Computed values

When the (102) surface plane of tetragonal FeBa2O3F (P4/nmm) (terminated by a half layer of O over Fe, a half layer of Ba, O, a half layer of O and F, from the bulk band edges) is calculated with HSE06, the ionization energy is 4.46 eV.

When the (12-2) surface of SrAg2BiF8 (P-1) (ending in SrAg2BiF8 over SrAg2BiF8) is calculated with r²SCAN, the tensile surface stress averaged over directions is 0.5 N/m.